Simulation summary

| formula | case | theory | remark | result |
|---|---|---|---|---|
| the gas-phase protolysis NiCl2 + HCOOH → Ni(HCOO)Cl + HCl | - | transition-state theory with Eckart tunneling on ωB97M-V//ωB97X-D3(BJ) | this method missed its lab check on rates; overstated, as the saddle lies below the reactants | log₁₀ reaction probability per collision (100 °C, high-pressure limit) -1.4; log₁₀ reaction probability per collision (200 °C, high-pressure limit) -1.9; log₁₀ reaction probability per collision (300 °C, high-pressure limit) -2.3; log₁₀ reaction probability per collision (400 °C, high-pressure limit) -2.5 |
| Rh(CH₂CHCH₂)₃ + BCl₃ → Rh(CH₂CHCH₂)₂Cl + BCl₂CH₂CHCH₂ (gas-phase ligand exchange) | - | transition-state theory with Eckart tunneling on ωB97M-V//ωB97X-D3(BJ) | not checked against measurements; overstated, as the saddle lies below the reactants | log₁₀ reaction probability per collision (100 °C, high-pressure limit) -4.4; log₁₀ reaction probability per collision (200 °C, high-pressure limit) -4.8; log₁₀ reaction probability per collision (300 °C, high-pressure limit) -5.1; log₁₀ reaction probability per collision (400 °C, high-pressure limit) -5.3 |
| a-Si₃N₄ with 4.3 NH₂/nm² and 4.3 NH/nm² | reaction N-H* + Hf(OtBu)4 → N-Hf(OtBu)3* + tBuOH (Hf(OtBu)4 = tetrakis(tert-butoxo)hafnium) at a full inhibitor layer of acetic acid (bound by AcOH + NH2* → C2H3O2* + NH3; 4.3 per nm²), 1.16 nm² periodic slab, gas held at 10 Pa | transition-state theory on r²SCAN+rVV10 | not checked against measurements; from a constrained structure, not a true saddle; its edge-sharing tetrahedra may be unusually reactive; one patch of a glass that a learned potential made; the slab has a lower form; with estimated vibrations | base-10 logarithm of the reactive sticking coefficient, 250 °C -25.8 |
| gas-phase abstraction reaction of H atoms with AlCl₃ to give AlCl₂ and HCl | - | transition-state theory with Eckart tunneling on ωB97M-V//ωB97X-D3(BJ) | - | log₁₀ reaction probability per collision (100 °C, high-pressure limit) -11.0; log₁₀ reaction probability per collision (200 °C, high-pressure limit) -9.1; log₁₀ reaction probability per collision (300 °C, high-pressure limit) -7.8; log₁₀ reaction probability per collision (400 °C, high-pressure limit) -6.9 |
| gas-phase H₂O activation by W(CO)₅ through oxidative addition to yield WH(OH)(CO)₅ | - | transition-state theory with Eckart tunneling on ωB97M-V//ωB97X-D3(BJ) | this method missed its lab check on rates; may be far slower at low pressure | log₁₀ reaction probability per collision (100 °C, high-pressure limit) -14.2; log₁₀ reaction probability per collision (200 °C, high-pressure limit) -12.0; log₁₀ reaction probability per collision (300 °C, high-pressure limit) -10.5; log₁₀ reaction probability per collision (400 °C, high-pressure limit) -9.4 |
| homogeneous gas-phase protolytic reaction between SiH(CH₃)₃ and CH₃OH producing Si(CH₃)₃(OCH₃) and H₂ | - | transition-state theory with Eckart tunneling on ωB97M-V//ωB97X-D3(BJ) | this method missed its lab check on rates | log₁₀ reaction probability per collision (100 °C, high-pressure limit) -24.3; log₁₀ reaction probability per collision (200 °C, high-pressure limit) -20.2; log₁₀ reaction probability per collision (300 °C, high-pressure limit) -17.6; log₁₀ reaction probability per collision (400 °C, high-pressure limit) -15.7 |
| the gas-phase reaction H2O + Si(OCH3)(OSiH3)3 → Si(OH)(OSiH3)3 + CH3OH | second reactant: a molecular model of a methoxy group; surface modeled: silica | transition-state theory with Eckart tunneling on ωB97M-V//ωB97X-D3(BJ) | not checked against measurements | log₁₀ reaction probability per collision (100 °C, high-pressure limit) -45.2; log₁₀ reaction probability per collision (200 °C, high-pressure limit) -36.8; log₁₀ reaction probability per collision (300 °C, high-pressure limit) -31.3; log₁₀ reaction probability per collision (400 °C, high-pressure limit) -27.3 |
| methylated a-SiO₂ (SiOCH model) with 2.8 Si-CH₃ and 1.4 OH per nm² | reaction [C4H9O3P]H* + HfCl4 → [C4H9O3P]HfCl3* + HCl at a full inhibitor layer of butylphosphonic acid (bound by BuPO3H2 + OH* → PC4H10O3* + H2O; 0.7 per nm²), 1.45 nm² periodic slab, gas held at 10 Pa | transition-state theory on r²SCAN+rVV10 | not checked against measurements; no saddle was found; one patch of a glass that a learned potential made; the products lie above the transition state; the slab may have a lower form; with estimated vibrations | base-10 logarithm of the reactive sticking coefficient, 250 °C 0.0 |
| Mo(110) (clean surface) | reaction Mo(C6H6)2 → C12H11Mo* + H* (by C-H scission) at a full inhibitor layer of butanethiol (bound by BuSH → C4H9S* + ½ H2; 5.9 per nm²), 1.54 nm² periodic slab, gas held at 10 Pa | transition-state theory on r²SCAN+rVV10 | not checked against measurements; a structure isn't fully relaxed; from a constrained structure, not a true saddle; the inhibitors move aside, over an unknown barrier; with estimated vibrations | base-10 logarithm of the reactive sticking coefficient, 250 °C -64.1 |
| bare W(110) | reaction Mo(MeCp)(CO)2(NO) → O* + C8H7MoNO2* (Mo(MeCp)(CO)2(NO) = dicarbonyl(methylcyclopentadienyl)(nitrosyl)molybdenum) at a full inhibitor layer of bis(dimethylamino)dimethylsilane (bound by SiMe2(NMe2)2 → SiC4H12N* + C2H6N*; 1.3 per nm²), 1.48 nm² cell, gas at 10 Pa | transition-state theory on r²SCAN+rVV10 | not checked against measurements; an unconfirmed saddle; the inhibitors move aside, over an unknown barrier; with estimated vibrations | base-10 logarithm of the reactive sticking coefficient, 250 °C -2.1 |
| bare Ru(0001) | reaction RuO4 → RuO3* + O* at a full inhibitor layer of C6H6 (bound by C6H6 → C6H6*; 2.5 per nm²), 1.57 nm² cell, gas at 10 Pa | transition-state theory on r²SCAN+rVV10 | not checked against measurements; an upper limit; the inhibitors move aside, over an unknown barrier; with estimated vibrations | base-10 logarithm of the reactive sticking coefficient, 250 °C 0.0 |
| bare TiN(100) | reaction [CH3O]* + Ru(tmm)(CO)3 → [CH3O]Ru(tmm)(CO)2* + CO (Ru(tmm)(CO)3 = tricarbonyl(trimethylenemethane)ruthenium) at a full inhibitor layer of trimethoxy(propyl)silane (bound by Si(nPr)(OMe)3 → SiC5H13O2* + CH3O*; 1.7 per nm²), 1.78 nm² cell, gas at 10 Pa | transition-state theory on optB88-vdW//r²SCAN+rVV10 | not checked against measurements; from a constrained structure, not a true saddle; the constraint may raise the top; with estimated vibrations | base-10 logarithm of the reactive sticking coefficient, 250 °C -21.8 |
| Pt(111) (clean surface) | reaction Mo(NMe2)4 → C8H23MoN4* + H* (by C-H scission; Mo(NMe2)4 = tetrakis(dimethylamido)molybdenum), 1.07 nm² periodic slab, gas held at 10 Pa | transition-state theory on optB88-vdW//r²SCAN+rVV10 | r2SCAN+rVV10 missed its lab check on sticking probabilities; its electronic state is in doubt; with estimated vibrations | base-10 logarithm of the reactive sticking coefficient, 250 °C 0.0 |
| the gas-phase oxidative addition Pt(CH3)2(CO) + HCl → PtH(CH3)2Cl(CO) | - | transition-state theory with Eckart tunneling on ωB97M-V//ωB97X-D3(BJ) | this method missed its lab check on rates; overstated, as the saddle lies below the reactants; may be far slower at low pressure | log₁₀ reaction probability per collision (100 °C, high-pressure limit) -4.2; log₁₀ reaction probability per collision (200 °C, high-pressure limit) -4.2; log₁₀ reaction probability per collision (300 °C, high-pressure limit) -4.1; log₁₀ reaction probability per collision (400 °C, high-pressure limit) -4.0 |
| homogeneous gas-phase protolytic reaction between MoCl₅ and H₂O₂ producing Mo(OOH)Cl₄ and HCl | - | transition-state theory with Eckart tunneling on ωB97M-V//ωB97X-D3(BJ) | this method missed its lab check on rates | log₁₀ reaction probability per collision (100 °C, high-pressure limit) -8.3; log₁₀ reaction probability per collision (200 °C, high-pressure limit) -7.7; log₁₀ reaction probability per collision (300 °C, high-pressure limit) -7.3; log₁₀ reaction probability per collision (400 °C, high-pressure limit) -6.9 |
| amorphous Al2O3 with 7.2 OH per nm² | reaction O-H* + AlMe2(OiPr) → O-AlMe2* + iPrOH (AlMe2(OiPr) = isopropoxodimethylaluminium), 1.11 nm² cell, gas at 10 Pa | transition-state theory on r²SCAN+rVV10 | this method missed its lab check on sticking probabilities; an unconfirmed saddle; one patch of a glass that a learned potential made; the slab has a lower form; with estimated vibrations | base-10 logarithm of the reactive sticking coefficient, 250 °C 0.0 |
| gas-phase reaction MoO2Br2 + Si(OCH3)(OSiH3)3 → MoO2(CH3O)Br + SiBr(OSiH3)3 | second reactant: a molecular model of a methoxy group; surface modeled: silica | transition-state theory with Eckart tunneling on ωB97M-V//ωB97X-D3(BJ) | not checked against measurements; part of the path wasn't followed, so the barrier may be higher | log₁₀ reaction probability per collision (100 °C, high-pressure limit) -17.7; log₁₀ reaction probability per collision (200 °C, high-pressure limit) -15.7; log₁₀ reaction probability per collision (300 °C, high-pressure limit) -14.3; log₁₀ reaction probability per collision (400 °C, high-pressure limit) -13.3 |
| the gas-phase oxidative addition Mo(CH2CHCH2)Cp(CO) + HCl → MoH(CH2CHCH2)CpCl(CO) | - | transition-state theory with Eckart tunneling on ωB97M-V//ωB97X-D3(BJ) | this method missed its lab check on rates; part of the path wasn't followed, so the barrier may be higher; overstated, as the saddle lies below the reactants; may be far slower at low pressure | log₁₀ reaction probability per collision (100 °C, high-pressure limit) 0.0; log₁₀ reaction probability per collision (200 °C, high-pressure limit) -0.1; log₁₀ reaction probability per collision (300 °C, high-pressure limit) -0.4; log₁₀ reaction probability per collision (400 °C, high-pressure limit) -0.8 |
| gas-phase reaction MoOF4 + SiH(OSiH3)3 → MoH(O)F3 + SiF(OSiH3)3 | second reactant: a molecular model of a hydride; surface modeled: silica | transition-state theory with Eckart tunneling on ωB97M-V//ωB97X-D3(BJ) (ωB97X-V for some structures) | not checked against measurements; part of the path wasn't followed, so the barrier may be higher | log₁₀ reaction probability per collision (100 °C, high-pressure limit) -14.5; log₁₀ reaction probability per collision (200 °C, high-pressure limit) -12.7; log₁₀ reaction probability per collision (300 °C, high-pressure limit) -11.5; log₁₀ reaction probability per collision (400 °C, high-pressure limit) -10.7 |
| amorphous TiO₂ with 4.1 OH per 100 Å² of surface | reaction O-H* + HfCl4 → O-HfCl3* + HCl at a full inhibitor layer of butanethiol (bound by BuSH + OH* → C4H9S* + H2O; 2.7 per nm²), less one molecule per cell,, 1.46 nm² periodic slab, gas held at 10 Pa | transition-state theory on HSE06-D3(BJ)//r²SCAN+rVV10 | not checked against measurements; an unconfirmed saddle; one patch of a glass that a learned potential made; with estimated vibrations | base-10 logarithm of the reactive sticking coefficient, 250 °C 0.0 |
| abstraction reaction MoCl₄ + SiH₃ → MoCl₃ + SiH₃Cl in the gas phase | - | transition-state theory with Eckart tunneling on ωB97M-V//ωB97X-D3(BJ) | not checked against measurements; in ωB97M-V at 300 °C it's limited by collisions, so only an upper bound; overstated, as the saddle lies below the reactants | log₁₀ reaction probability per collision (100 °C, high-pressure limit) 0.0; log₁₀ reaction probability per collision (200 °C, high-pressure limit) 0.0; log₁₀ reaction probability per collision (300 °C, high-pressure limit) -0.3; log₁₀ reaction probability per collision (400 °C, high-pressure limit) -0.7 |
| MoO₂Cl₂ + AlH(CH₃)₂ → MoH(O)₂Cl + Al(CH₃)₂Cl (gas-phase ligand exchange) | - | transition-state theory with Eckart tunneling on ωB97M-V//ωB97X-D3(BJ) | not checked against measurements; in ωB97M-V at 300 °C it's limited by collisions, so only an upper bound; overstated, as the saddle lies below the reactants | log₁₀ reaction probability per collision (100 °C, high-pressure limit) 0.0; log₁₀ reaction probability per collision (200 °C, high-pressure limit) 0.0; log₁₀ reaction probability per collision (300 °C, high-pressure limit) 0.0; log₁₀ reaction probability per collision (400 °C, high-pressure limit) 0.0 |
| the gas-phase oxidative addition Rh(C2H4)2(acac) + NH3 → RhH(C2H4)2(acac)(NH2) | acac: acetylacetonate | transition-state theory with Eckart tunneling on ωB97M-V//ωB97X-D3(BJ) | this method missed its lab check on rates; may be far slower at low pressure | log₁₀ reaction probability per collision (100 °C, high-pressure limit) -26.2; log₁₀ reaction probability per collision (200 °C, high-pressure limit) -21.5; log₁₀ reaction probability per collision (300 °C, high-pressure limit) -18.4; log₁₀ reaction probability per collision (400 °C, high-pressure limit) -16.2 |
| amorphous WO₃ with an OH density of 4.1 nm⁻², as a model of native W oxide | reaction O-H* + HfCp(OMe)3 → O-Hf(C5H5)(OMe)2* + MeOH (HfCp(OMe)3 = (cyclopentadienyl)trimethoxohafnium), 1.46 nm² periodic slab, gas held at 10 Pa | transition-state theory on HSE06-D3(BJ)//r²SCAN+rVV10 | r2SCAN+rVV10 missed its lab check on sticking probabilities; an upper limit; no saddle was found; one patch of a glass that a learned potential made | base-10 logarithm of the reactive sticking coefficient, 250 °C 0.0 |
| gas-phase reaction Si(CH3)3(OCH3) + Si(OH)2(OSiH3)2 → Si(CH3)3(OSi(OH)(OSiH3)2) + CH3OH | second reactant: a molecular model of a geminal silanol; surface modeled: silica | transition-state theory with Eckart tunneling on ωB97M-V//ωB97X-D3(BJ) | not checked against measurements | log₁₀ reaction probability per collision (100 °C, high-pressure limit) -20.6; log₁₀ reaction probability per collision (200 °C, high-pressure limit) -17.9; log₁₀ reaction probability per collision (300 °C, high-pressure limit) -16.1; log₁₀ reaction probability per collision (400 °C, high-pressure limit) -14.9 |
| gas-phase conversion of SiF₄ to SiH₃SiF₃ via silylation by SiH₄ with release of HF | - | transition-state theory with Eckart tunneling on ωB97M-V//ωB97X-D3(BJ) | not checked against measurements | log₁₀ reaction probability per collision (100 °C, high-pressure limit) -43.7; log₁₀ reaction probability per collision (200 °C, high-pressure limit) -35.2; log₁₀ reaction probability per collision (300 °C, high-pressure limit) -29.5; log₁₀ reaction probability per collision (400 °C, high-pressure limit) -25.5 |
| bare C54 TiSi₂(001) surface | reaction Ru(tmm)(CO)3 → Ru(CO)3* + tmm* (Ru(tmm)(CO)3 = tricarbonyl(trimethylenemethane)ruthenium) at a full inhibitor layer of bis(dimethylamino)dimethylsilane (bound by SiMe2(NMe2)2 → SiC4H12N* + C2H6N*; 1.3 per nm²), less one molecule per cell,, 1.57 nm² periodic slab, gas held at 10 Pa | transition-state theory on rev-vdW-DF2//r²SCAN+rVV10 | not checked against measurements; an upper limit; the slab has a lower form; with estimated vibrations | base-10 logarithm of the reactive sticking coefficient, 250 °C 0.0 |
| abstraction reaction MoBr₄ + SiH₃ → MoBr₃ + SiH₃Br in the gas phase | - | transition-state theory with Eckart tunneling on ωB97M-V//ωB97X-D3(BJ) | not checked against measurements; in ωB97M-V at 300 °C it's limited by collisions, so only an upper bound; overstated, as the saddle lies below the reactants | log₁₀ reaction probability per collision (100 °C, high-pressure limit) 0.0; log₁₀ reaction probability per collision (200 °C, high-pressure limit) 0.0; log₁₀ reaction probability per collision (300 °C, high-pressure limit) 0.0; log₁₀ reaction probability per collision (400 °C, high-pressure limit) -0.1 |
| amorphous HfO₂ with 6.7 OH per 100 Å² of surface | reaction OH* + tBuCOOH → O2CtBu* + H2O (tBuCOOH = pivalic acid), 1.19 nm² periodic slab, gas held at 10 Pa | transition-state theory on optB88-vdW//r²SCAN+rVV10 | r2SCAN+rVV10 missed its lab check on sticking probabilities; an upper limit; no saddle was found; one patch of a glass that a learned potential made; with estimated vibrations | base-10 logarithm of the reactive sticking coefficient, 250 °C 0.0 |
| gas-phase addition pathway from RuOF₄ + HCl to Ru(OH)ClF₄ | - | transition-state theory with Eckart tunneling on ωB97M-V//ωB97X-D3(BJ) | not checked against measurements; spin-contaminated; needs a change of spin, so may be far slower; may be far slower at low pressure | log_10 P_rxn per collision (triplet PES, T = 100 °C, high-pressure limit) -20.4; log_10 P_rxn per collision (triplet PES, T = 200 °C, high-pressure limit) -16.7; log_10 P_rxn per collision (triplet PES, T = 300 °C, high-pressure limit) -14.3; log_10 P_rxn per collision (triplet PES, T = 400 °C, high-pressure limit) -12.5 |
| gas-phase reaction Ru(C2H5)Cp(CO)2 + Si(NH2)4 → Ru(NH2)Cp(CO)2 + Si(NH2)3(CH2CH3) | second reactant: a molecular model of an amino group; surface modeled: silicon nitride | transition-state theory with Eckart tunneling on ωB97M-V//ωB97X-D3(BJ) | not checked against measurements; another of the model's groups binds in the highest saddle, which may lie too low; part of the path wasn't followed, so the barrier may be higher | log₁₀ reaction probability per collision (100 °C, high-pressure limit) -38.5; log₁₀ reaction probability per collision (200 °C, high-pressure limit) -32.0; log₁₀ reaction probability per collision (300 °C, high-pressure limit) -27.8; log₁₀ reaction probability per collision (400 °C, high-pressure limit) -24.8 |
| hydroxylated (-111) surface of monoclinic ZrO₂, with 4.5 bridging OH groups per nm² | reaction [C4H9S]* + MoO2Cl2 → Cl* + [C4H9S]MoO2Cl at a full inhibitor layer of butanethiol (bound by BuSH + OH* → C4H9S* + H2O; 3.0 per nm²), less one molecule per cell,, 1.33 nm² periodic slab, gas held at 10 Pa | transition-state theory on HSE06-D3(BJ)//r²SCAN+rVV10 | not checked against measurements; no saddle was found; the products lie above the transition state; with estimated vibrations | base-10 logarithm of the reactive sticking coefficient, 400 °C -0.2 |